Calculated properties

rev-vdW-DF2 run on elementary step CH3CH2I* ⟶ C2H5* + I* on an Ir(111) surface precovered with hexafluoroacetylacetonate at 1.9 nm⁻², 1.61 nm² cell, hfac: hexafluoroacetylacetonate (remark: not checked against measurements) finished: reaction energy for separately adsorbed reactants and products = -1.09 eV
RPBE//rev-vdW-DF2 run on reaction ZrCp2Cl2* + H* → ZrCpCl2* + CpH* on Al-terminated D023-ZrAl3(110) (remark: this method puts whole depositions too far uphill) finished: reaction energy for separately adsorbed reactants and products = -0.02 eV
r²SCAN+rVV10 on r²SCAN geometries run on initially bare Cu(111), after adding 9.1 Cl per nm², one impact of a neutral 15 eV Ar atom, incident along the normal, aimed at a point 0.1 Å from the highest Cu atom, on a line that passes 1.83 Å from Cl 1.6 Å above the top and 1.97 Å from Cl 1.6 Å above the top, slab at 0 K, at the moment of the greatest force on the projectile (remark: not checked against measurements; one trajectory, not a mean) finished: PE vs. resting slab + distant projectile = 6.99 eV
HSE06 + one-dimensional multiphonon theory run on 4H-SiC in P63mc, Be on Si's site next to Mg on Si's site, on the quasi-cubic site of Si and the quasi-cubic site of Si, net spin 0 μB at charge -2 and 1 μB at charge -3, in a metastable form at charge -3 (remark: the spin is unsure; the pair isn't bound at some charges; such values missed their lab check badly, and real capture can be far faster) finished: direct MPE electron capture cross section at 300 K (initial charge -2) = 1.1e-21 cm², direct MPE electron capture cross section at 150 K (initial charge -2) = 2.5e-23 cm², direct MPE electron capture cross section at 450 K (initial charge -2) = 9.3e-21 cm², electron capture coefficient Cn at 300 K by direct multiphonon capture, initial charge state -2 = 2.1e-14 cm³/s, activation energy of the electron capture cross-section near 300 K, charge state -2 = 0.14 eV
DD-RSH-CAM run on ordered In0.25Al0.75As in #215, Ti-on-Al substitution (Ti_{Al}), alloy with ordered site occupancies (remark: this method missed its lab check on levels) finished: ZPL for capture of a valence-band hole (initial charge state -1) = 1.55 eV, Franck–Condon relaxation energy on hole trapping by the -1 charge state = 0.15 eV, avg. phonon energy (h⁺ capture at q = -1) = 30 meV, Huang–Rhys factor (lower bound) for hole capture in the -1 charge state = 5.1, crossing-point barrier for nonradiative multiphonon hole capture by the center in charge state -1 = 3.22 eV, emission maximum assuming radiative hole capture by a center of charge -1 = 1.40 eV
HSE06 on r²SCAN geometries run on amorphous indium zinc oxide with an atomic In:Zn ratio of 1:1, Zn atom (bonded to 4 O; 3.80 Å from the defect) at interstitial H (charge -1; as a hydroxyl; nearest metals Zn at 2.5 Å, Zn at 2.6 Å, Zn at 2.7 Å, In at 2.9 Å and Zn at 3.2 Å) (remark: such values missed their lab check; a learned potential made the glass; it may ionize in a larger cell; metals trap two of the electrons, and in HSE06 such forms are almost never as stable as charge +1) finished: ⁶⁷Zn quadrupolar coupling constant C_Q = 35.4 MHz
PBEsol run on Co in P63/mmc, in shear on (10-10) along [-12-10], other stresses relaxed finished: normal strain εn across the shear plane at γ = 17.5% = 4.9 %
r²SCAN on HSE06 geometries run on baddeleyite-type hafnium oxide, Sn-on-Hf substitution neighboring a Zr-on-Hf substitution (Sn_{Hf}–Zr_{Hf}), charge -1, spin 1/2, about C1 symmetry, nucleus: O with 3 Hf at 2.11 to 2.20 Å and 1 Sn at 2.36 Å, 2.36 Å from the atom with the most spin (remark: this charge is never the stable one) finished: CQ(¹⁷O) = -0.86 MHz, integrated spin magnetization in the atom's Voronoi volume = 0.059 electrons
HSE06 run on O dangling bond with one Si backbond close to the interface of SiO2 on Si(111), distance from interface 1 into the amorphous SiO2: 4.2 Å (remark: one site in one model; the defect moves or rebonds away from this site; its rebonding leaves an atom further out short of a bond; this method missed its lab check) finished: (+1/0) charge transition level above the Si VBM = 0.22 eV, Ec − E(+1/0), Si = 0.90 eV, (+1/0) charge transition level above the VBM of amorphous SiO2 = 3.77 eV, CTL (+1/0) depth below the a-SiO2 CBM = 3.70 eV
r2SCAN run on Cu self-diffusion along the coincidence interface of Cu(111) with O-terminated α-Al2O3(0001), matched at 13:4 surface cells, rotated by 13.9°, Al2O3 strained by -4.2% and -4.2% (remark: this method missed its lab check; an idealized interface; may depend on the cell's width; not relaxed in its magnetic state) finished: migration activation energy of Cu monovacancies along [-101] = 0.53 eV, migration activation energy of Cu monovacancies along [1-21] = 0.53 eV
PBEsol run on a single Cr adatom at a close-packed step of Ag(100) (remark: the same calculation in r2SCAN+rVV10 missed its lab check on barriers) finished: activation energy for adatom hopping on the upper terrace = 0.528 eV, edge-diffusion activation barrier at the lower step edge (hop mechanism) = 0.345 eV, step-down diffusion barrier via the hopping mechanism, relative to the upper-edge site = 0.778 eV, Ehrlich-Schwoebel (ES) barrier, hopping mechanism, as descent saddle minus terrace saddle = 0.302 eV, push-out barrier for step descent, from the upper edge = 0.450 eV, Ehrlich–Schwoebel barrier for exchange (step-descent saddle energy minus terrace saddle energy) = -0.026 eV
r2SCAN run on gold in #225, interstitial B atom (B_{i}), ground-state configuration, B adjacent to 6 Au finished: nearest B–Au separation = 2.18 Å, B offset from the nearest ideal Au position = 2.06 Å
ωB97M-V/C-PCM//B3LYP-D4 run on the aqueous cleavage of the Si-C bond of SiH-CH2 at a corner of the cage Si4(CH2)6, whose other corners bear H (a cluster model of SiC) by OH⁻, 3 further explicit waters, etchant at 1 mol/L, direct path with no adduct (remark: this method missed its lab check) finished: Gibbs energy of activation at 25 °C taken as the largest increase from the reactants or any preceding minimum = 134.9 kJ/mol, log10 of the pseudo-first-order Eyring rate constant per bond in s⁻¹ at 25 °C and 1 mol/L etchant = -10.8
r²SCAN+rVV10 with HSE06 band edges run on ordered Ga0.5Al0.5Sb in #115, interstitial N atom (N_{i}), alloy with ordered site occupancies (remark: a lower state may be missing) finished: minimum stable charge state = -1 e
G0W0@ωB97X-D3(BJ)//ωB97X-D3(BJ) run on gaseous PtCl2(CO), name: carbonyldichloroplatinum (remark: not checked against measurements) finished: binding energy of the occupied level numbered 7 from the HOMO, degenerate sets counted once = 13.4 eV, binding energy of the occupied level numbered 8 from the HOMO, degenerate sets counted once = 14.3 eV, binding energy of the occupied level numbered 9 from the HOMO, degenerate sets counted once = 14.9 eV, binding energy of the occupied level numbered 10 from the HOMO, degenerate sets counted once = 17.9 eV, binding energy of the occupied level numbered 11 from the HOMO, degenerate sets counted once = 18.8 eV, binding energy of the occupied level numbered 12 from the HOMO, degenerate sets counted once = 21.3 eV
HSE06+D3(BJ) run on S_O defect near the amorphous HfO2/1L MoS2 interface, interface 2, depth 1.4 Å into a-HfO2, 3 hafnium neighbors (remark: one site in one model; a metastable level; includes a wider rearrangement of the stack; not converged with the cell's size; an unsure charge correction; this method missed its lab check; includes rebonding) finished: vertical +6 → +5 transition level above the valence band maximum of monolayer MoS2 = 1.47 eV, Franck-Condon relaxation energy in charge state +5 after the vertical transition from +6 = 1.03 eV, ΔQ (+6/+5) = 5.9 amu^½ Å
PBEsol on r²SCAN geometries run on tantalum carbide in #225, interstitial Sn atom (Sn_{i}) (remark: not checked against measurements; it pushes an atom of C off its site) finished: solution energy of Sn relative to bulk Sn = 12.85 eV
r2SCAN run on amorphous indium gallium oxide with an atomic In:Ga ratio of 2:1, In atom (bonded to 6 O; 3.32 Å from the defect) at interstitial H (charge -1; as a hydroxyl; nearest metals In at 2.5 Å, Ga at 2.6 Å, In at 2.6 Å, In at 2.7 Å and In at 3.3 Å) (remark: not checked against measurements; a learned potential made the glass; metals trap two of the electrons, and in HSE06 such forms are almost never as stable as charge +1; without the cell's charged background, about 0.2 eV higher per unit of positive charge; with the core hole its sign may differ) finished: initial-state contribution to the In 1s binding energy shift from the average over In atoms in the defect-free film = -0.02 eV, initial-state chemical shift of the In 1s XPS binding energy from the same atom's defect-free value = -0.03 eV
r2SCAN run on NbAs in I41md, free-standing 0.68 nm thick (112) film, 6 atomic layers, unlike faces with the top one Nb-terminated, with 3.2 N atoms/nm² adsorbed in an ordered layer on the top face, 300 K, current along [11-1] (remark: not checked against measurements; magnetic here, unlike the bulk, perhaps spuriously; functionals differ widely on its moments; very sensitive to the Fermi level; for the clean film: gapped, so only thermal carriers conduct and the value is very unsure) finished: G_bal/G_bal,clean along the same crystal direction = 2.08
r²SCAN+rVV10 run on organosilicate glass (SiCOH) with one methyl group to each Si (modelled as Si22C22O33H66), reaction Si-CH3 + CH3OH → Si-OCH3 + CH4 of one molecule with one Si-CH3 bond, at one 1.84 Å bond picked as typical, with the attacked Si bonded to 3 O and 1 C, and the leaving C to 3 H and 1 Si at angles of 110°, 111° and 113° to the bond (remark: this method missed its lab check on reaction energies; the glass is a bond-switching model) finished: reaction energy (relative to the gas-phase molecule and pristine glass, by-product in the gas phase, negative if exothermic) = -1.27 eV
collision-limit rate theory on CCSD(T)//ωB97X-D3(BJ) run on gas-phase conversion of Hf(NH2)F3 to Hf(NH2)2F2 via protonolysis by NH3 with release of HF (remark: the same calculation in ωB97M-V missed its lab check on rates; no saddle was found, and the real rate may be far lower) finished: base-10 logarithm of an upper limit to the limiting high-pressure rate constant k∞ in cm³ molecule⁻¹ s⁻¹ at 100 °C = -24.6, base-10 logarithm of an upper limit to the limiting high-pressure rate constant k∞ in cm³ molecule⁻¹ s⁻¹ at 200 °C = -21.3, base-10 logarithm of an upper limit to the limiting high-pressure rate constant k∞ in cm³ molecule⁻¹ s⁻¹ at 300 °C = -19.2, base-10 logarithm of an upper limit to the limiting high-pressure rate constant k∞ in cm³ molecule⁻¹ s⁻¹ at 400 °C = -17.6
PBEsol run on Sn_3 on single-layer MoSe2, prior to any reaction with the substrate (remark: the same calculation in r2SCAN+rVV10 missed its lab check) finished: energy of the heaped or upright form relative to the flat-lying form = 0.14 eV
rev-vdW-DF2 run on atomic fluorine adsorbed on the silicon-terminated (011) surface of PtSi, lattice setting b < a < c, 1.3 × 10¹⁴ F atoms/cm², preferred site (remark: this method missed its lab check on pure metals) finished: E_ads(F) with μ_F = E(HF, g) − ½ E(H2, g), negative if exothermic = -1.81 eV
HSE06 on r²SCAN geometries run on amorphous In-Ga-Zn-O (In:Ga:Zn = 4:1:1), In atom (bonded to 6 O; 3.63 Å from the defect) at an O vacancy holding two H (charge 0; as two H on metals; the missing O was bonded to 4 In; nearest metals In at 2.1 Å, In at 2.2 Å, In at 2.3 Å, In at 2.4 Å and Ga at 3.2 Å) (remark: such values missed their lab check, which had only other elements; a learned potential made the glass; the sign means little, as η is near 1) finished: ¹¹⁵In nuclear quadrupole coupling constant (C_Q) = 158 MHz